DFT results

| Crystal | Space group | Case | Functional | Remark | Result | expt. |
|---|---|---|---|---|---|---|
| trigonal TiMoN2 | No. 164 | - | MACE-MPA-0 (machine-learned potential) | - | cell volume per atom 10 Å3/atom | - |
| tetragonal CuAuSn | No. 139 | ε_biax = -3% in the (110) plane | DFT-PBE | - | DOS within ~0.2 eV of EF 0.314 states/eV per atom; strain-induced change in total energy 15.17 meV per atom; average of the two in-plane principal stresses (tension taken as positive) -4.053 GPa | - |
| cubic Mo3Fe3N | No. 227 | uniaxial strain ε = -3% along [110] | r2SCAN+rVV10 | not the ground state | total magnetic moment per atom 1.0 μB per atom | - |
| tetragonal potassium chlorostannate | - | +3% [001] uniaxial strain, lateral dimensions fixed | PBE0@PBE | - | computed band gap Eg 4.9 eV | - |
| CuScO2 | P4/mmm | - | AM05 | - | formation energy per atom -1.9 eV/atom | - |
| cubic titanium(IV) oxide (TiO2) | No. 205 | using the SnO2 cell parameters | GW (G0W0@PBE) | - | computed band gap Eg 2.1 eV | unstrained TiO2 (anatase, I41/amd): band gap 3.2 eV (bulk) |
| orthorhombic CdAs | No. 61 | ε_biax = +0.8% in the (001) plane | DFT-PBEsol | - | distance from Cd to its farthest first-shell neighbor 3.057 Å; lattice strain perpendicular to the (001) planes -0.737 % | - |
| monoclinic ordered GaP0.125As0.875 | No. 6 | - | MS2 | doubtful: it includes the strain energy of another functional's geometry | formation energy per atom -0.3 eV/atom | - |
| monoclinic ordered Sn0.2Si0.8 | No. 8 | ε_biax = +2.4% in the (001) plane | MACE-MPA-0 (machine-learned potential) | - | cell volume per atom 24 Å3/atom | - |
| orthorhombic MgCoF4 | No. 65 | - | DFT-PBE | - | highest spin magnetic moment among all atomic sites 2.568 μ_B | - |
| Nb2AsP | Imm2 | -1.5% uniaxial strain along [010] | DFT-PBEsol | - | strain-induced change in total energy 2.529 meV per atom; uniaxial stress σ (positive in tension) -3.087 GPa | - |
| monoclinic Cu2PbO2 | No. 15 | [100], [010] shear strain component = +6.75% | DFT-PBE | - | strain-induced change in total energy 3.332 meV per atom; τ 1.032 GPa | - |